When NbMo5N6 [#12] (+3% uniaxial strain along [001]) is calculated with DFT (r2SCAN), the N(E) within ~0.4 eV of E_F is 0.434 states/eV per atom, the energy relative to the unstrained structure is 16.29 meV per atom and the stress along the uniaxial loading direction (positive for tension) is 16.81 GPa.